1. B2NaO6Sb (space group R-3), element: Na: r2SCAN binding energy E_b of the least strongly bound sodium atom 6.11 eV, extraction voltage of the most weakly bound Na atom 6.11 V, decrease in cell volume on removing the least strongly bound Na atom 3.9 Å3, M_tot(cell with one Na atom removed) − M_tot(pristine cell) 1 Bohr magnetons